DFT results

crystal & symmetry & measured & functional & G-modulus [GPa] & Young's modulus of elasticity [GPa] & Poisson ratio & crystal density [g/cm^3] & B [GPa] & A_U \\
\hline
Hf2TaB6 & P6/mmm & - & r²SCAN & 236 & 550 & 0.17 & 11.6 & 274 & 0.21 \\
Zr2Ti2C3 & C2/m & - & r²SCAN & 140 & 336 & 0.20 & 5.56 & 185 & 0.12 \\
Sr2BiSb2 & Immm & - & r²SCAN+rVV10 & 21.7 & 55.8 & 0.28 & 6.29 & 42.8 & 0.79 \\
Bi3Mn2O7 & P21 & - & r²SCAN+U & 29.7 & 74.2 & 0.25 & 8.05 & 46.1 & 0.77 \\
PtZnGa2 & Cmcm & - & r²SCAN & 30.5 & 83.6 & 0.37 & 10.3 & 96.4 & 5.5 \\
PdRhTe & Pnma & - & r²SCAN & 33.3 & 92.7 & 0.39 & 10.2 & 139 & 0.62 \\
Ti2BN & Cmcm & - & r²SCAN & 164 & 400 & 0.22 & 4.96 & 240 & 0.15 \\
BaMgO2 & Cmcm & - & r²SCAN & 45.2 & 117 & 0.29 & 5.11 & 94.1 & 0.48 \\
Zr5Sn3P & P63/mcm & - & r²SCAN & 76.1 & 188 & 0.23 & 7.34 & 116 & 0.07 \\
C16H16O14U & P-1 & - & r²SCAN+rVV10 & 10.7 & 27.7 & 0.30 & 2.56 & 18.0 & 6.4 \\
La6Pd6P17 & I-43m & - & r²SCAN & 52.9 & 135 & 0.28 & 5.77 & 100 & 0.22 \\
La2Rh3Cu & R-3m & - & r²SCAN & 33.2 & 91.8 & 0.38 & 9.80 & 128 & 0.97 \\
Mg7Zn5 & C2/m & - & r²SCAN & 24.1 & 62.6 & 0.30 & 3.74 & 51.7 & 0.99 \\
RuOF2 & Immm & - & r²SCAN+rVV10 & 52.9 & 132 & 0.24 & 5.40 & 49.0 & 12 \\
C9H15N5O3 & P-1 & - & r²SCAN+rVV10 & 7.4 & 19.5 & 0.32 & 1.58 & 16.2 & 6.0 \\
dipotassium hexaiodorhenate & P21/c & - & r²SCAN+rVV10 & 5.5 & 14.5 & 0.33 & 4.94 & 14.2 & 1.3 \\
BiBr3 & C2/m & BiBr3 (P21/c): density 5.72 g/cm³ (298 K) & r²SCAN+rVV10 & 6.2 & 15.7 & 0.28 & 5.28 & 11.6 & 0.20 \\
ordered ScMg0.5Zn1.5 & P-3m1 & - & r²SCAN & 41.7 & 106 & 0.27 & 4.80 & 75.4 & 1.8 \\
CaAu2Al & Pnma & - & r²SCAN & 29.3 & 78.1 & 0.33 & 9.36 & 72.9 & 0.74 \\
CaBiS2F & P4/nmm & - & r²SCAN+rVV10 & 28.9 & 75.1 & 0.30 & 5.20 & 60.9 & 2.0 \\
α-ZrNCl & Pmmn & - & r²SCAN+rVV10 & 32.8 & 79.1 & 0.20 & 3.96 & 26.6 & 6.2 \\
CrNi12Zn3 & P4/mmm & - & r²SCAN & 88.4 & 230 & 0.30 & 9.00 & 193 & 1.3 \\
C6H6NO6P & P21 & - & r²SCAN+rVV10 & 7.2 & 19.0 & 0.31 & 1.87 & 16.5 & 0.87 \\
MnTaNbO6 & P21212 & - & r²SCAN+U & 67.4 & 176 & 0.30 & 6.63 & 148 & 0.20 \\